Computed values

Q: What does harmonic transition-state theory on r2SCAN+rVV10//rev-vdW-DF2 give for the reaction (CH3)2NNH2* → N(CH3)2* + NH2* on Rh(111) precovered with 1.9 (MeCp) per nm² (slab cell with a surface area of 1.57 nm²) (remark: the same calculation in rev-vdW-DF2 missed its lab check on clean surfaces' barriers; the slab's lower magnetic state isn't used; may be too fast, as any rise to the separated fragments isn't counted)?
A: The 200 °C forward rate constant, log10(k/s⁻¹) is 8.9, the 300 °C forward rate constant, log10(k/s⁻¹) is 9.5 and the 400 °C forward rate constant, log10(k/s⁻¹) is 10.0.

Q: What does harmonic transition-state theory on RPBE//rev-vdW-DF2 give for HCOOH(ads) → HCO(ads) + OH(ads) on ethylbenzene-precovered Ru(101̄5) (1.8 PhEt per nm²) (1.69 nm² cell, PhEt: ethylbenzene) (remark: an adsorbed state may be short-lived)?
A: The 200 °C forward rate constant, log10(k/s⁻¹) is 7.0, the 300 °C forward rate constant, log10(k/s⁻¹) is 7.9 and the 400 °C forward rate constant, log10(k/s⁻¹) is 8.6.